First-principles data

compound	symmetry	method	result
Ba₆Au₃Sb(201̄) slab	P2₁/m	DFT (r2SCAN)	workfunction 2.68 eV
Ba₂Bi₂O₅	P2₁/c	HSE06 with spin-orbit coupling where it matters, at 300 K	HSE06 electron DOS mass 0.61 m₀